First-principles data

formula  space group  case  theory  remark  result  expt.
ordered Ti0.75Zr0.25O2  Cmmm  -  PW91  doubtful: it includes the strain energy of another functional's geometry  formation energy per atom -3.13 eV per atom  -
ordered Ge0.875Si0.125  C2/m  +1% biaxial (001) strain at constant perpendicular cell length  HSE06@PBE  -  calculated band-gap energy 0.69 eV  -
ordered In0.25Ga0.75Se  P3m1  +1% equibiaxial strain in (0001)  PBE+D3(BJ)  -  hole effective mass (harmonic mean over directions) 0.127 m₀; energy difference ΔE with respect to the unstrained lattice 1.472 meV atom⁻¹; average in-plane stress (σ_xx + σ_yy)/2 (tensile > 0) 0.967 GPa  -
NiPtCo  P3m1  -  PW91  -  net spin moment 0.92 μB per atom  -
ordered Sn0.5Ge0.5O2  P2/c  -3.6% biaxial (100) strain at constant perpendicular cell length  DFT (r2SCAN)  -  mean nearest-neighbour (NN) spacing 1.856 Å; minimum distance from O to its nearest neighbors 1.808 Å; d_max from O to its first coordination shell 2.086 Å  -
GeSi2O6  C2  -  PET-OMat-S (machine-learned potential)  -  volume 13.6 A^3/atom  -
NbTaMgO6  P-42_1m  -  DFT (PBEsol)  -  hole effective mass (harmonic mean over directions) 1.933 m₀  -
Ti2ZrHf3N6  Pm  +0.75% equibiaxial strain in (001)  PET-OMAD-S (machine-learned potential)  -  energy difference ΔE with respect to the unstrained lattice 1.457 meV atom⁻¹; average in-plane stress (σ_xx + σ_yy)/2 (tensile > 0) 2.876 GPa  -
Hg3Cd3SSe5  P3m1  -  SevenNet-l3i5+D3(BJ) (machine-learned potential)  -  bulk modulus 50 GPa  -
W2Ta3N5  Amm2  fixed Ta3Nb2N5 cell  optB88-vdW  -  density of states within about 0.2 eV of the Fermi energy 0.380 states/eV per atom  -
Fe2CsSiAs  I4mm  +1.5% equibiaxial strain in (001)  PET-OMat-S (machine-learned potential)  doubtful: it relaxed to a cell whose proportions differ from the given one's by over 8%  volume 22.8 A^3/atom  -
zinc-blende CdTe  F-43m  -  hybrid DFT (HSE06)  -  calculated band-gap energy 1.36 eV  band gap 1.5 eV (zinc blende)
stannite-type InZn2CuSe4  -  -  DFT-LDA  without LO-TO splitting  highest phonon wavenumber at q = 0 (without LO–TO splitting) 232 1/cm  -
SbVC2  -  2D form, in-plane strain: +1.2%, biaxial  PET-MAD-S 1.6 (machine-learned potential)  without LO-TO splitting  highest phonon wavenumber at q = 0 (without LO–TO splitting) 744 1/cm  -
NiPO3  -  2D form, fixed TiPO3 cell  DFT (r2SCAN)  -  electron affinity χ 5.46 eV  -
CdCuMg2  Fm-3m  fixed Mg2AuCd cell  SCAN  -  density of states within about 0.2 eV of the Fermi energy 0.270 states/eV per atom; avg. Fermi velocity v_F 12.75 10⁵ m/s  -
GeBi2S2Te2  Imm2  external pressure of 3 GPa  DFT (r2SCAN)  -  calculated band-gap energy 0.00 eV  -
B2PN  -  2D form, in-plane strain: -3%, biaxial  DFT (PBEsol)  -  lowest q = 0 optical phonon frequency ν_opt (minus sign if imaginary) -105.2 1/cm  -
PbCdSi2O7  C2  -  PBE+D3(BJ)  -  calculated band-gap energy 1.27 eV  -
ordered Sn0.25Ge0.25Si0.5O2  Cmmm  +1.6% equibiaxial strain in (001)  rigid-ion Morse (force field)  -  energy difference ΔE with respect to the unstrained lattice 7.101 meV atom⁻¹; average in-plane stress (σ_xx + σ_yy)/2 (tensile > 0) 7.260 GPa  -
tetragonal tungstia  P4/nmm  -  rev-vdW-DF2  -  stiffness matrix element C33 206.1 GPa; stiffness matrix element C44 60.71 GPa  -
MoTiN2  P-3m1  external pressure of 5 GPa  DFT (PBEsol)  -  lowest q = 0 optical phonon frequency ν_opt (minus sign if imaginary) 239.8 1/cm  -
AlGa2PAs2  Cm  -  DFT (PBEsol)  -  hole effective mass (harmonic mean over directions) 0.176 m₀  -
Ga3P2As  I-4m2  fixed In3P2As cell  DFT (PBE)  -  bulk modulus 18 GPa  -